First-principles data

compound; symmetry; functional; result
Si: silicon with 1 Al added and 3 Si removed, in charge state +1, structure 7d2b45; -; PBEsol; energy relative to the starting structure 0.00 eV
Ba2Ru; No. 225; r2SCAN+rVV10; magnetization M 0.0 Bohr magnetons per atom
GaSb, doped with 10^20.68 cm⁻³ Be, grown at 700 °C with anion share 0.92; -; HSE (33% exact exchange) defect energies in mass action; "decimal logarithm of the hole number density per cubic centimetre 20.51; supersaturation of the dopant 0.242 eV"
thorium nitride fluoride (ThNF); No. 166; the study of doping limits (r2SCAN+rVV10, against HSE06's band edges); "p-type pinning level E_pin − E_VBM 0.73 eV; n-type doping limit below the conduction band minimum 0.19 eV"
fcc lanthanum metal; No. 225; DFT-PBE; E_form 0.0 eV/atom
Na3LaH2O2; No. 166; hybrid DFT (HSE06); calculated energy gap 5.0 eV
Cu2Zn2S3; No. 156; DFT (r2SCAN); "density 4.69 g/cm³; crystal binding energy relative to isolated atoms 3.40 eV/atom"
LiRhBi; F-43m; r2SCAN+rVV10; "density 8.91 g/cm³; energy relative to the most stable decomposition products 179 meV atom⁻¹; crystal binding energy relative to isolated atoms 3.55 eV/atom; N(EF) 0.60 per eV per atom"